{"formula": "perovskite-structured BaTiO3", "case": "(001) film at -1% biaxial strain, space group Cm, pseudocubic axes a ≤ b, single domain at 0 K and fixed strain", "xc": "PBEsol", "remark": "the same calculation in r2SCAN+rVV10 missed its lab check; functionals give different space groups; the cell is polar, so this may be a frozen ferroelectric's response", "average static dielectric constant": 107, "static dielectric constant ε_s normal to the film plane": 32.1, "static relative permittivity along the a axis": 143, "static permittivity in the b direction": 145, "static permittivity ε_c": 32.0}
{"formula": "HCOOH* dissociation into HCO* and OH* on Ru(0001) with 9.8 preadsorbed CO per nm²", "case": "slab area 1.02 × 10⁻¹⁴ cm² per cell", "xc": "rev-vdW-DF2", "remark": "not checked against measurements", "Δ_rE for separately adsorbed species [eV]": 0.00}
{"formula": "a-SiO2 (4.1 OH/nm²)", "case": "reaction O-[C3H9Si]* + MoCp2H2 → O-MoH(C5H5)2* + [C3H9Si]H (MoCp2H2 = bis(cyclopentadienyl)dihydridomolybdenum) at a full inhibitor layer of (dimethylamino)trimethylsilane (bound by SiMe3(NMe2) + H* → SiC3H9* + C2H7N; 2.8 per nm²), less one molecule per cell,, 1.45 nm² periodic slab, gas held at 10 Pa", "xc": "transition-state theory on optB88-vdW//r2SCAN+rVV10", "remark": "not checked against measurements; from a constrained structure, not a true saddle; one patch of a glass that a learned potential made; the slab has a lower form; with estimated vibrations", "log10 of net reaction events per site per second at 150 °C, disregarding competing reactions": -27.7, "log10 of net reaction events per site per second at 250 °C, disregarding competing reactions": -22.5, "log10 of net reaction events per site per second at 350 °C, disregarding competing reactions": -18.9}
{"formula": "C2H4⁺ + AuCl + 2e⁻ fragmentation channel of gas-phase AuCl(C2H4) under electron impact", "xc": "B2GP-PLYP-D3(BJ)//ωB97X-D3(BJ)", "remark": "not checked against measurements", "reaction threshold energy from thermochemistry at 0 K [eV]": 12.46}
{"formula": "gaseous Al(iPr)2", "case": "name: diisopropylaluminium", "xc": "ωB97M-V without VV10//ωB97X-D3(BJ)", "remark": "not checked against measurements", "orientationally averaged static electronic polarizability [Å3]": 18.0}
{"formula": "HF* + * → F* + H* on Rh(211), with * a surface site", "xc": "rev-vdW-DF2", "breaking F-H bond distance at the TS [Å]": 1.30, "abs(ν_imag) at the TS, rigid slab [cm⁻¹]": 1095, "q_ads(TS), net Bader charge [e]": -0.38, "E_ZPE(TS) − E_ZPE(IS) [eV]": -0.18}
{"formula": "magnesium oxide MgO", "case": "Pd atom occupying a Mg lattice site (PdMg), ground-state configuration in each charge state", "xc": "r2SCAN", "remark": "the supercell may bias an open shell's anisotropy; not checked against measurements", "elastic dipole P at charge 0, with P_ij = P δ_ij (positive for expansion of the host) [eV]": 6.0}
{"formula": "alpha-Al2O3", "sg": "R-3c", "case": "Mg atom occupying an Al lattice site next to an O-site vacancy (MgAl–VO), charge 0, spin 1/2, about C1 symmetry, nucleus: O with 4 Al at 1.87 to 1.98 Å, 3.26 Å from the atom with the most spin", "xc": "r2SCAN on HSE06 geometries", "¹⁷O nuclear quadrupole coupling e²Qq/h [MHz]": 2.47, "N↑ − N↓ in the atom's Voronoi cell [electrons]": 0.047}
{"formula": "amorphous mixed oxide of indium, gallium and zinc in the atomic proportions 1:1:2", "case": "Zn atom (neighbours O at 1.90, 1.92, 2.02 and 2.15 Å; nearest metal Zn at 2.92 Å; 2.46 Å from the defect) at interstitial H (charge +1; as a hydroxyl; nearest metals Zn at 2.3 Å, Zn at 2.5 Å, Ga at 2.5 Å, In at 2.9 Å and Ga at 3.0 Å)", "xc": "HSE06 ΔSCF on r2SCAN geometries", "remark": "not checked against measurements; a learned potential made the glass; without the cell's charged background, about 0.2 eV higher per unit of positive charge", "Zn 2p BE shift vs. mean Zn BE of the defect-free film [eV]": 0.35}
{"formula": "sinoite (Si2N2O)", "case": "O-site vacancy (VO), charge -1, spin 1/2, about C1 symmetry, nucleus: N with 3 Si at 1.71 to 1.83 Å, 3.52 Å from the atom with the most spin", "xc": "HSE06", "a_iso(¹⁴N) [MHz]": 31.4, "dipolar hyperfine coupling T of ¹⁴N (A∥ = A_iso + 2T) [MHz]": 1.35, "¹⁴N nuclear quadrupole coupling constant [MHz]": -2.26, "EFG asymmetry parameter η": 0.23, "N↑ − N↓ in the atom's Voronoi cell [electrons]": 0.043, "net s-electron spin within the atom's projector augmented-wave sphere [electrons]": 0.010}
{"formula": "a-InGaZnO4 (6.9 OH/nm²)", "case": "tricarbonyl(trimethylenemethane)ruthenium adsorbed on a full inhibitor layer of (dimethylamino)trimethylsilane (bound by SiMe3(NMe2) + H* → SiC3H9* + C2H7N; 3.4 per nm²), less one molecule per cell,, 1.16 nm² of surface per supercell", "xc": "r2SCAN+rVV10", "remark": "not checked against measurements; one patch of a glass that a learned potential made; the slab has a lower form", "energy change on adsorption of the intact molecule (negative if bound) [eV]": -0.61}
{"formula": "bare Ir(111)", "case": "ordered monolayer of the thiol C8H18S (R-SH → RS* + ½ H2, R = octyl), 3.93 molecules per nm², 1 per cell", "xc": "BEEF-vdW on rev-vdW-DF2 geometries", "remark": "this kind of calculation missed its lab check; such changes were mostly too negative", "work-function modification Δϕ due to the coating [eV]": -1.84}